Calculated properties

Sn<sub>2</sub>VNb<sub>4</sub>(0001) (#166), 13.1 Å slab by r²SCAN → net magnetic moment 0.08 μB/atom